First-principles data

| crystal | symmetry | case | method | result | measured |
|---|---|---|---|---|---|
| δ-WN | - | +1.6% strain along the [1-100] axis, no transverse cell relaxation | LDA | density of states within about 0.2 eV of the Fermi level 0.488 states/eV per atom; mean Fermi velocity 7.300 10⁵ m/s; energy relative to the unstrained cell 5.574 meV/atom; uniaxial stress, positive in tension 10.97 GPa | - |
| orthorhombic Sc2Se3 | Pnma | +2% biaxial strain in (100), no Poisson relaxation | PBE0 | computed band gap 1.8 eV | unstrained Sc2Se3 (Fddd): band gap 2.13 eV |